With r²SCAN+rVV10, we obtain for a parallel bilayer of H-MoTe2 midway between AbA BcB and AbA CaC stacking (sites lettered from the bottom, anions in capitals, doped by two symmetric gates, carriers at 300 K, atoms held fixed) (remark: not checked against measurements) an electronic free energy with respect to AbA BcB stacking under electron doping of 3×10¹³ cm⁻² of 18.20 meV per unit cell.